## Ta3NbO10 (Cm)
PBE0+D3(BJ)-ATM results
calculated band gap: 4.10 eV

## CuGaS2 (copper gallium sulfide) (P3m1), (11-20) facet, film 3.7 angstroms in thickness
DFT-LDA results
electron affinity: 3.57 eV

## Li2CuS2 (Pmm2), neutral interstitial S, calculated in a cell of 30 atoms
DFT (PBE) results
density of states within about 0.4 eV of the Fermi level: 0.502 states/eV per atom

## Hf2GeSiO8 (I-4), neutral O vacancy (next to 1 Ge), 24-atom cell
DFT (PBE) results
largest shift of a host atom: 0.341 Å

## Bi3Se4 (R-3m), sheet, 2 layers
DFT-LDA results
work function: 4.93 eV

## WMoSeTe3 (Pm), free-standing 2D crystal, thickness of 3 layers
rev-vdW-DF2 results
remark: doubtful
electron affinity: 4.56 eV

## LaRu2P2 (I4/mmm)
r2SCAN meta-GGA results
remark: doubtful: it includes the strain energy of another functional's geometry
energy of formation: -1.15 eV/atom

## AlGa3P4 (P-43m)
r2SCAN meta-GGA results
energy of formation: -0.58 eV/atom

## In3Ga2N2As3 (Cm)
MACE-MPA-0 (machine-learned potential) results
volume: 21.0 Å³/atom

## Ni3PtAs8 (R-3)
PET-OMat-S (machine-learned potential) results
transverse speed of sound in a polycrystal: 2.587 km/s
elastic Debye temperature: 336.1 K

## WMoN2 (Imm2)
PET-OMAD-S (machine-learned potential) results
energy of formation: -0.42 eV/atom

## InSe (indium monoselenide) (R3m), free-standing 2D crystal, thickness of 2 layers
PBEsol+D3(BJ) results
ionization energy: 5.66 eV

## Hf2TiS6 (C2/m), free-standing 2D crystal, layer count 1
PBE+D3(BJ) results
ionization energy: 6.12 eV

## TiMoWReS8 (Pmm2)
optB88-vdW results
density of states within about 0.4 eV of the Fermi level: 0.424 states/eV per atom

## Hf2ZrAl (Pmm2)
DFT-LDA results
volume: 19.7 Å³/atom

## Ca2InN (001) (Cmcm), film 5.0 angstroms in thickness
r2SCAN meta-GGA results
remark: doubtful
density of states at the Fermi level: 0.423 states/eV per atom

## Mo4S3Se3Te2 (Pm), neutral Te vacancy (site 2 of 2), 24-atom supercell, elemental reference states
PET-MAD-S 1.6+D3(BJ) (machine-learned potential) results
defect formation energy: 1.61 eV

## HfTe2 (P-3m1), sheet, 3 layers
r2SCAN meta-GGA results
work function: 4.83 eV

## Cd2Zn2S3Te (P3m1)
PET-OMAD-S+D3(BJ) (machine-learned potential) results
bulk modulus: 62 GPa

## CuPt-ordered Ga2AsSb, Ge substitutional on As, 1-in-7 replacement
DFT (PBEsol) results
density of states within about 0.4 eV of the Fermi level: 0.130 states/eV per atom

## B2AsSb (R3m), (11-20) surface, 7.1 Å film
rSCAN results
remark: doubtful: it includes the strain energy of another functional's geometry
surface energy: 1.26 J/m2

## RbMnTe2 (100) (I-4m2), film 8.6 angstroms in thickness
DFT (PBEsol) results
net moment: 1.00 μB/atom

## Mg2Zn (P-62m), (10-10) surface, 9.3 Å film
DFT (PBE) results
density of states within about 0.2 eV of the Fermi level: 0.403 states/eV per atom

## HfZrSi2O8 (Pm), neutral interstitial O, 24-atom supercell, elemental reference states
MACE-MPA-0+D3(BJ) (machine-learned potential) results
defect formation energy: 1.56 eV

## cubic strontium chloride (110), film 12.2 angstroms in thickness
SCAN results
ionization energy: 6.44 eV

## wurtzite aluminum arsenide (10-10) (P63mc), film 7.0 angstroms in thickness
revPBE results
calculated band gap: 1.71 eV
measured: bulk AlAs (F-43m): band gap 2.16 eV (approximate)

## Pb5S4Se (R-3m)
r2SCAN meta-GGA results
remark: doubtful
mean electron mass: 0.16 m_e

## Ti2ZnSn (Pmmm), neutral Zn vacancy, calculated in a cell of 32 atoms
r2SCAN meta-GGA results
density of states within about 0.4 eV of the Fermi level: 0.727 states/eV per atom

## austenite (iron)
DFT (PBEsol) results
remark: not the ground state
density of states within about 0.2 eV of the Fermi level: 1.581 states/eV per atom
mean Fermi velocity: 3.664 10⁵ m/s
spin polarisation near the Fermi level: 9.89 %
largest spin moment on one atom: 0.989 μB
measured: ordered moment 0.7 μB (γ (fcc), for Fe, approximate, metastable γ-Fe at low temperature)

## YSc2N3 (010) (Immm), film 7.0 angstroms in thickness
DFT (PBEsol) results
electron affinity: 3.28 eV

## Ga2AlAs3 (100) (Imm2), film 8.0 angstroms in thickness
DFT (PBE) results
electron affinity: 4.00 eV

## SrAg4AsSb (R3m)
DFT (PBEsol) results
lattice constant a: 4.599 Å
lattice constant c: 24.47 Å